Simulation summary

Crystal, Symmetry, Case, Functional, Remark, Result
Ruddlesden-Popper Sr4Zr3O10, -, "(001) film at +2% biaxial strain, space group P21/c, the ideal Ruddlesden-Popper cell's axes a ≤ b", PBEsol on r2SCAN+rVV10 geometries, not checked against measurements; the Ruddlesden-Popper cell can't hold tilts that may lower it, average a-axis dynamical effective charge of oxygen -2.72 e; mean oxygen dynamical effective charge along the b axis -2.72 e; Born effective charge along c averaged over all O ions -2.70 e
wurtzite Al0.67Sc0.33N with Y on 16.7% of the cation sites, -, "(0001) film at 0% biaxial strain, one quasi-random Al24Sc16Y8N48 cell", r2SCAN+rVV10, -, average AIM (Bader) charge of Y 1.97 e
alpha-Al2O3, -, "Co at an interstitial site (Co_i), charge +2, spin 3/2, about Ci symmetry, nucleus: Co with 6 O at 1.98 to 1.99 Å and 2 Al at 2.25 Å, part of the defect and with the most spin", DD-PBE0 on HSE06 geometries, -, spin density integrated over the atom's Voronoi cell 2.641 electrons
single Mn adatom at a close-packed step of Ir(100), -, -, PBEsol, the same calculation in r2SCAN+rVV10 missed its lab check on metal adatoms, "adsorption energy at the step foot, relative to the free atom (negative = bound) -5.385 eV"
rutile SnO2, P42/mnm, "Al on Sn's site next to F on O's site, charge +1, spin 1/2, about Cs symmetry, nucleus: Sn with 6 O at 2.03 to 2.24 Å, 2.24 Å from the atom with the most spin", DD-PBE0 on HSE06 geometries, -, spin density integrated over the atom's Voronoi cell -0.006 electrons
bare TiN(100), -, "ordered monolayer of the phosphonic acid C7H9O3P (R-PO(OH)2 → RPO3H* + ½ H2, R = benzyl), 4.48 molecules per nm², 2 per cell", rev-vdW-DF2, this kind of calculation missed its lab check, "monolayer thickness (top atom of the uncoated surface to top atom of the molecules, excluding H) 7.8 Å"
F interstitial near the amorphous Al2O3/amorphous InGaZn4O7 interface, -, "7.0 Å into the amorphous InGaZn4O7 from interface 1, bonded to 1 In + 1 Zn at charge +1, bonded to 1 In + 1 Zn at charge -1", HISS, one site in one model; involves a charge at which the stack's own anions bond to each other; the same calculation in HSE06 missed its lab check, U_eff = E(q+1) + E(q−1) − 2E(q) at q = 0 -0.93 eV
bare TiO2(110) in the rutile structure, -, "ordered monolayer of the carboxylic acid C7HF5O2 (R-COOH → RCOO* + H*, R = pentafluorophenyl, H* on a surface anion)", BEEF-vdW on rev-vdW-DF2 geometries, this kind of calculation missed its lab check; sensitive to the slab's thickness, "packing density with the lowest energy per molecule among 2.09, 2.61 and 3.49 2.09 molecules/nm²"
I transfer from adsorbed SiCl2I2 to the Ni/Si-terminated NiSi(010) surface (unit cell with b < a < c) to give SiCl2I* and I*, -, -, rev-vdW-DF2, -, silicon-iodine distance in the activated complex (bond being broken) 2.81 Å; TS imaginary mode frequency with a frozen slab (absolute value) 42 cm^-1; total net Bader charge of the adsorbed species in the TS geometry -0.29 e; E_ZPE(TS) − E_ZPE(IS) -0.02 eV
"O interstitial (O_i) near the interface, o-Hf0.5Zr0.5O2(100) on a-SiO2", -, "0.4 Å into the orthorhombic Hf0.5Zr0.5O2 from interface 2, bonded to 1 Hf + 1 Si + 1 Zr at charge +2, bonded to 1 Hf + 1 Si + 1 Zr at charge -2", HSE06, one site in one model; the defect moves or rebonds away from this site; this method missed its lab check, "ε(+1/0) − E_VBM (orthorhombic Hf0.5Zr0.5O2) 1.48 eV; (+1/0) thermodynamic charge transition level referenced to the conduction-band minimum of orthorhombic Hf0.5Zr0.5O2, positive downward 4.09 eV; thermodynamic transition level ε(+1/0) relative to the valence band maximum of amorphous SiO2 1.93 eV; conduction band minimum of amorphous SiO2 minus the (+1/0) charge transition level 5.54 eV; ε(0/-2) − E_VBM (orthorhombic Hf0.5Zr0.5O2) 2.42 eV; (0/-2) thermodynamic charge transition level referenced to the conduction-band minimum of orthorhombic Hf0.5Zr0.5O2, positive downward 3.15 eV"
Li-Y co-doped wurtzite ZnO with 8.33% Li and 8.33% Y on the cation sites, -, "stress-free, one quasi-random Zn40Li4Y4O48 cell, lowest unconstrained path found for polarization reversal in 48 formula units", r2SCAN+rVV10, not checked against measurements, activation barrier for ferroelectric switching 43.0 meV per formula unit
zinc-blende GaAs, F-43m, "Cr on Ga's site, in its lowest form at each charge", r²SCAN, -, "V_rel (q = +1, E_F = VBM) 0.5 Å^3; relaxation volume for q = +1, E_F at the CBM 18.2 Å^3; strain derivative of the defect formation energy, dE_f/dε, for biaxial tension in the (001) plane, q = +1, E_F at the VBM -2 meV/%; linear coefficient of E_f(ε) for uniaxial stress in the [110] direction, ε > 0 in tension, charge state +1, ε_F at the VBM -1 meV/%"
uncovered monoclinic ZrO2 (-111), -, "ligand transfer O* + SiF4 → O-SiF3* + F*, which hands F to a top Zr atom (originally bonded to 6 O), 1.33 nm² cell", rev-vdW-DF2//r2SCAN+rVV10, not checked against measurements; the ligand ends on another atom, "energy of reaction at the most stable site found, referenced to the separated reactants -1.82 eV"
a (100) superlattice of rutile TiO2 and SnO2, -, "7 and 1 cation planes in turn, stress-free, space group P2/m, the ideal rutile cell's axes", r2SCAN+rVV10, not checked against measurements; the rutile cell can't hold a distortion that may lower it, cell parameter a 4.610 Å; unit cell parameter b 4.603 Å; c lattice parameter 2.981 Å; V_f.u. 31.63 Å^3
isolated Mo adatom on Pt(111) under 1.5% biaxial compressive strain, -, -, RPBE, the same calculation in r2SCAN+rVV10 missed its lab check on metal adatoms, adsorption energy referenced to the isolated gas-phase atom (negative if bound) -4.002 eV
"strontium and tungsten co-doped Hf0.5Zr0.5O2, antipolar orthorhombic phase (Pbca), at 3.12% and 3.12% of cation sites, respectively", -, "stress-free, one quasi-random Hf15Zr15SrWO64 cell", r2SCAN+rVV10, -, unit-cell volume per cation site 33.47 Å^3